* a-SiO2 with a surface OH coverage of 4.1 per nm², reaction O-H* + Ru(tmm)(CO)3 → O-Ru(CO)3(tmm·H)* (Ru(tmm)(CO)3 = tricarbonyl(trimethylenemethane)ruthenium) at a full inhibitor layer of acetic acid (bound by AcOH + OH* → C2H3O2* + H2O; 3.4 per nm²), 1.45 nm² cell, gas at 10 Pa: transition-state theory on ωB97M-V//r2SCAN+rVV10 (remark: not checked against measurements; an unconfirmed saddle; one patch of a glass that a learned potential made; the slab has a lower form; with estimated vibrations) log k (base 10, k in s⁻¹) for the surface reaction from the adsorbed state at 250 °C -4.7
* amorphous Si3N4 with 4.3 NH2 and 4.3 NH per nm², reaction [C5H7O2]* + Ru(EtCp)2 → EtCp* + [C5H7O2]Ru(EtCp) (Ru(EtCp)2 = bis(ethylcyclopentadienyl)ruthenium) at a full inhibitor layer of acetylacetone (enol) (bound by Hacac + NH2* → C5H7O2* + NH3; 3.4 per nm²), less one molecule per cell,, 1.16 nm² cell, gas at 10 Pa: transition-state theory on ωB97M-V//r2SCAN+rVV10 (remark: not checked against measurements; from a constrained structure, not a true saddle; its edge-sharing tetrahedra may be unusually reactive; one patch of a glass that a learned potential made; the slab has a lower form; with estimated vibrations) log k (base 10, k in s⁻¹) for the surface reaction from the adsorbed state at 250 °C -51.6